rev-vdW-DF2 predicts that CHC(O)CO(a) → CHC(C)O(a) + O(a) on the Ir(100) facet (remark: not checked against measurements) has an energy change of the surface reaction, each species adsorbed on its own of -0.02 eV.
RPBE//rev-vdW-DF2 gives the reaction Rh(acac)* → Rh(CH3C(O)CHC(CH2)O)* + H* on Rh(100) (acac: acetylacetonate) (remark: this method puts whole depositions too far uphill) an energy change of the surface reaction, each species adsorbed on its own of -0.24 eV.
r2SCAN+rVV10 gives the etch step (*Ge)(*GeF)(*Si)SiF + H(g) → (*GeF)(*Si)SiHF + *Ge• (H• breaking the Si-Ge back bond, from the Si side) on dimerized Si0.5Ge0.5(100)-(2×1) with all dimer atoms singly capped by fluorine (at a site with one Si that starts bonded to F at 1.59, Si at 2.35, Ge at 2.39 and Ge at 2.47 Å, whose 2.39 Å bond breaks, 1.22 nm² cell) (remark: not checked against measurements; one random arrangement of the alloy) a product energy relative to the separated reactants of -1.29 eV.
HSE06-D3(BJ)//r2SCAN+rVV10 gives the etch step *Al + *NH + HF(g) + H2O(g) → *Al-F + *NH-H + H2O(g) (HF splitting its H-F bond over Al and NH, with H2O as the proton's relay) on AlN(10-10), with one OH on each top Al and one H on each top N (0.93 nm² cell) (remark: not checked against measurements; other bonds change too; the surface is metastable, as it has a lower form) a reaction energy ΔE_r (free reactants → free products) of -0.73 eV.